Simulation summary

compound  space group  case  method  transition level above valence band (+3/+2) [eV]  transition level below conduction band (+3/+2) [eV]  transition level above valence band (+2/+1) [eV]  transition level below conduction band (+2/+1) [eV]
Ba2ZnN2  I4/mmm, tetragonal  antisite Zn on the N sublattice  DD-RSH-CAM  0.77  0.89  1.07  0.60